At the GGA-PBEsol level, ZnIn4P4Se in R3m, No. 160 shows a mean electron effective mass of 0.05 m_e. According to DFT-LDA, L12 Pt3Sn in Pm-3m (+1% biaxial strain in the (111) plane) has a density of states within about 0.2 eV of the Fermi level of 0.307 states/eV per atom, a mean Fermi velocity of 3.132 10⁵ m/s, an energy relative to the unstrained cell of 3.356 meV/atom and a mean in-plane stress, positive in tension of 3.263 GPa. At the OFR2 level, Cd2HgZnS4 in Pmm2, No. 25 shows a mean electron effective mass of 0.11 m_e. At the DFT-LDA level, Al4AsSb3 in P3m1 shows a formation energy of -0.24 eV/atom. At the GGA-PBEsol level, RuRhAl2 in P4/mmm, No. 123 shows a bulk modulus of 218 GPa. According to HSE, AgCdHgGaTe4 in I-4, No. 82 has a volume of 33.1 Å³/atom. According to SG4, epsilon-cobalt monosilicide (under uniaxial strain of +2.4% in the [110] direction) has a volume of 10.7 Å³/atom. At the GGA-PBEsol level, low-temperature orthorhombic NaCN in Pmmn shows a formation energy of -0.15 eV/atom. Experimentally, NaCN (III) has a formation enthalpy of -21.46 kcal/mol.